YRh2 (space group Fd-3m), (111) surface, ending in half a plane of Y over Rh by r2SCAN -> workfunction 3.6 eV
AgCuCdSiS₄ (space group Pmn2₁, #31), disordered solid solution by r2SCAN -> atomic volume 21 A^3/atom